Task: estimate the r²SCAN+rVV10 result for hexagonal Cs$_{6}$MnTe$_{4}$ (space group P6$_{3}$mc, no. 186).
Answer: V$_{zz}$ at the Mn nucleus 0.191 ×10²¹ V/m², asymmetry parameter η of the Mn EFG tensor 0.00, magnitude of C$_{Q}$(Mn) 1.53 MHz and highest zero-field quadrupole resonance frequency of the Mn nuclei 0.458 MHz

Task: estimate the r²SCAN result for tetragonal Hf$_{2}$PdSi$_{2}$ (space group P4/mbm, no. 127).
Answer: V$_{zz}$ at the Hf nucleus -11.9 ×10²¹ V/m², asymmetry parameter η of the Hf EFG tensor 0.46, magnitude of C$_{Q}$(Hf) 966 MHz, highest zero-field quadrupole resonance frequency of the Hf nuclei 203 MHz, V$_{zz}$ at the Pd nucleus -4.34 ×10²¹ V/m² and asymmetry parameter η of the Pd EFG tensor 0.00